1. Zr$_{3}$Ni$_{2}$IrAl$_{3}$ (P$\bar{6}$2m, hexagonal): r2SCAN meta-GGA 4d-projected local density of states at the Fermi level per eV per zirconium atom 0.90, 3d-projected local density of states at the Fermi level per eV per nickel atom 0.44, 5d-projected local density of states at the Fermi level per eV per iridium atom 0.37, 3p-projected local density of states at the Fermi level per eV per aluminum atom 0.42
2. Mg$_{2}$HfFe$_{9}$ (R$\bar{3}$m, rhombohedral): r2SCAN meta-GGA 5d-projected local density of states at the Fermi level per eV per hafnium atom 0.44, 3d-projected local density of states at the Fermi level per eV per iron atom 0.58
3. ScV2Ga4 (I4/mmm): r2SCAN meta-GGA 3d-projected local density of states at the Fermi level per eV per scandium atom 0.90, 3d-projected local density of states at the Fermi level per eV per vanadium atom 0.62, 4s-projected local density of states at the Fermi level per eV per gallium atom 0.020, 4p-projected local density of states at the Fermi level per eV per gallium atom 0.15
4. SrPd$_{2}$Al (R$\bar{3}$m, rhombohedral): r2SCAN meta-GGA 4d-projected local density of states at the Fermi level per eV per strontium atom 0.37, 4d-projected local density of states at the Fermi level per eV per palladium atom 0.16, 3p-projected local density of states at the Fermi level per eV per aluminum atom 0.50
5. HfZrP$_{2}$ (P6$_{3}$mc, hexagonal): r2SCAN meta-GGA 5d-projected local density of states at the Fermi level per eV per hafnium atom 0.43, 4d-projected local density of states at the Fermi level per eV per zirconium atom 0.55, 3p-projected local density of states at the Fermi level per eV per phosphorus atom 0.049
6. Ca2PtCuN (P4/mmm): r2SCAN meta-GGA 3d-projected local density of states at the Fermi level per eV per calcium atom 0.054, 5d-projected local density of states at the Fermi level per eV per platinum atom 0.012, 3d-projected local density of states at the Fermi level per eV per copper atom 0.095, 2p-projected local density of states at the Fermi level per eV per nitrogen atom 0.16
7. YCu$_{12}$ (I4/mmm, tetragonal): r2SCAN meta-GGA 4d-projected local density of states at the Fermi level per eV per yttrium atom 0.81, 3d-projected local density of states at the Fermi level per eV per copper atom 0.10
8. Zr$_{2}$FeCo$_{6}$ (C2/m, monoclinic): r2SCAN meta-GGA 4d-projected local density of states at the Fermi level per eV per zirconium atom 0.61, 3d-projected local density of states at the Fermi level per eV per iron atom 0.41, 3d-projected local density of states at the Fermi level per eV per cobalt atom 0.80
9. Mg$_{2}$Ni$_{2}$Ge$_{3}$ (C2/m, monoclinic): r2SCAN meta-GGA 3d-projected local density of states at the Fermi level per eV per nickel atom 0.42, 4s-projected local density of states at the Fermi level per eV per germanium atom 0.067, 4p-projected local density of states at the Fermi level per eV per germanium atom 0.31
10. Ca$_{3}$Pd$_{6}$PtB$_{2}$ (R$\bar{3}$m, rhombohedral): r2SCAN meta-GGA 3d-projected local density of states at the Fermi level per eV per calcium atom 0.13, 4d-projected local density of states at the Fermi level per eV per palladium atom 0.080, 5d-projected local density of states at the Fermi level per eV per platinum atom 0.13, 2p-projected local density of states at the Fermi level per eV per boron atom 0.24
11. Sr$_{3}$Ca$_{2}$Al$_{5}$Sn (P$\bar{6}$m2, hexagonal): r2SCAN meta-GGA 4d-projected local density of states at the Fermi level per eV per strontium atom 0.39, 3d-projected local density of states at the Fermi level per eV per calcium atom 0.19, 3p-projected local density of states at the Fermi level per eV per aluminum atom 0.34, 5s-projected local density of states at the Fermi level per eV per tin atom 0.010, 5p-projected local density of states at the Fermi level per eV per tin atom 0.45
12. YMg$_{4}$Ni$_{2}$ (P4$_{2}$/mnm, tetragonal): r2SCAN meta-GGA 4d-projected local density of states at the Fermi level per eV per yttrium atom 1.14, 3d-projected local density of states at the Fermi level per eV per nickel atom 0.44
13. LaSbP$_{2}$ (Cm, monoclinic): r2SCAN meta-GGA 5d-projected local density of states at the Fermi level per eV per lanthanum atom 0.003, 4f-projected local density of states at the Fermi level per eV per lanthanum atom 0.002, 5s-projected local density of states at the Fermi level per eV per antimony atom 0.003, 5p-projected local density of states at the Fermi level per eV per antimony atom 0.012, 3p-projected local density of states at the Fermi level per eV per phosphorus atom 0.007
14. Y$_{8}$Si$_{5}$As (I$\bar{4}$, tetragonal): r2SCAN meta-GGA 4d-projected local density of states at the Fermi level per eV per yttrium atom 1.18, 3p-projected local density of states at the Fermi level per eV per silicon atom 0.093, 4s-projected local density of states at the Fermi level per eV per arsenic atom 0.010, 4p-projected local density of states at the Fermi level per eV per arsenic atom 0.067
15. RuZn$_{8}$ (I4/mmm, tetragonal): r2SCAN meta-GGA 4d-projected local density of states at the Fermi level per eV per ruthenium atom 0.93, 3d-projected local density of states at the Fermi level per eV per zinc atom 0.008
16. Nb5MnRu6 (Immm): r2SCAN meta-GGA 4d-projected local density of states at the Fermi level per eV per niobium atom 0.69, 3d-projected local density of states at the Fermi level per eV per manganese atom 0.14, 4d-projected local density of states at the Fermi level per eV per ruthenium atom 0.47
17. SrPdSi (P213): r2SCAN meta-GGA 4d-projected local density of states at the Fermi level per eV per strontium atom 0.18, 4d-projected local density of states at the Fermi level per eV per palladium atom 0.087, 3p-projected local density of states at the Fermi level per eV per silicon atom 0.26
18. MnNiCuIn (F-43m): r2SCAN meta-GGA 3d-projected local density of states at the Fermi level per eV per manganese atom 0.40, 3d-projected local density of states at the Fermi level per eV per nickel atom 0.49, 3d-projected local density of states at the Fermi level per eV per copper atom 0.11, 5s-projected local density of states at the Fermi level per eV per indium atom 0.058, 5p-projected local density of states at the Fermi level per eV per indium atom 0.42
19. Ba$_{2}$AgZn$_{3}$Al$_{4}$ (P$\bar{4}$m2, tetragonal): r2SCAN meta-GGA 5d-projected local density of states at the Fermi level per eV per barium atom 0.73, 4d-projected local density of states at the Fermi level per eV per silver atom 0.075, 3d-projected local density of states at the Fermi level per eV per zinc atom 0.013, 3p-projected local density of states at the Fermi level per eV per aluminum atom 0.60
20. Sc4BBr5 (C2/m): r2SCAN meta-GGA 3d-projected local density of states at the Fermi level per eV per scandium atom 1.00, 2p-projected local density of states at the Fermi level per eV per boron atom 0.053, 4p-projected local density of states at the Fermi level per eV per bromine atom 0.033
21. FeRu$_{3}$Al$_{4}$ (I4/mmm, tetragonal): r2SCAN meta-GGA 3d-projected local density of states at the Fermi level per eV per iron atom 0.33, 4d-projected local density of states at the Fermi level per eV per ruthenium atom 0.43, 3p-projected local density of states at the Fermi level per eV per aluminum atom 0.13
22. Zr$_{3}$PdCu$_{2}$ (P4/mmm, tetragonal): r2SCAN meta-GGA 4d-projected local density of states at the Fermi level per eV per zirconium atom 1.06, 4d-projected local density of states at the Fermi level per eV per palladium atom 0.27, 3d-projected local density of states at the Fermi level per eV per copper atom 0.16
23. TaRu$_{2}$P (Cmcm, orthorhombic): r2SCAN meta-GGA 5d-projected local density of states at the Fermi level per eV per tantalum atom 0.21, 4d-projected local density of states at the Fermi level per eV per ruthenium atom 0.55, 3p-projected local density of states at the Fermi level per eV per phosphorus atom 0.049
24. SrLaAgZn (P4mm, tetragonal): r2SCAN meta-GGA 4d-projected local density of states at the Fermi level per eV per strontium atom 0.75, 5d-projected local density of states at the Fermi level per eV per lanthanum atom 1.16, 4f-projected local density of states at the Fermi level per eV per lanthanum atom 0.14, 4d-projected local density of states at the Fermi level per eV per silver atom 0.046, 3d-projected local density of states at the Fermi level per eV per zinc atom 0.012